First-principles data

| Compound | Space group | System | Functional | Result |
|---|---|---|---|---|
| La$_{3}$Ni$_{26}$ (10-12) surface | #164 | - | DFT-r2SCAN | workfunction 3.85 eV |
| Co$_{5}$Si$_{10}$Bi$_{2}$ | #164 | no spin | r2SCAN+rVV10 | E$_{f}$ -0.33 eV/atom |
| FeIn$_{2}$Al$_{2}$O$_{6}$N | #186 | - | r2SCAN+U | density 5.62 g cm⁻³; formation energy ΔE$_{cp}$ relative to the most competing phases 71 meV per atom |
| Ag2CuSO3F4 | P1 | - | DFT-r2SCAN | density 4.76 g cm⁻³; formation energy ΔE$_{cp}$ relative to the most competing phases 58 meV per atom; E$_{coh}$ per atom 3.58 eV/atom |